Simulation summary

Q: What does r²SCAN give for MnPdGe (space group Ima2)?
A: The E_form is -0.40 eV/atom.

Task: estimate the r2SCAN+rVV10 result for cesium hexafluoromanganate(IV) (space group Fm-3m).
Answer: E_form -3.06 eV/atom

Q: What does r²SCAN give for Cs4CuO4 (space group P-1)?
A: The E_form is -1.09 eV/atom.

Q: What does r²SCAN give for ordered UAs0.5P0.5 (space group P63/mmc)?
A: The E_form is -1.14 eV/atom.

Task: estimate the r²SCAN result for CaCo2Si5 (space group P4mm).
Answer: E_form -0.35 eV/atom

Q: What does r2SCANh give for CaBe2N2 (space group I4/mcm)?
A: The E_form is -1.28 eV/atom.

Task: estimate the r²SCAN result for LiEu2SbO6 (space group R3).
Answer: E_form -2.48 eV/atom

Task: estimate the PBE result for DySI (space group R-3m).
Answer: E_form -1.80 eV/atom

Task: estimate the r²SCAN result for Ti6CdPb (space group Amm2).
Answer: E_form -0.06 eV/atom

Q: What does HSEsol give for ZnAl2Se4 (space group Pm)?
A: The E_form is -0.93 eV/atom.

Task: estimate the r2SCAN+rVV10 result for Rb6C36ClF5 (space group Pm).
Answer: E_form -0.68 eV/atom

Task: estimate the LAK result for Li3AlP2 (space group P-4m2).
Answer: E_form -0.81 eV/atom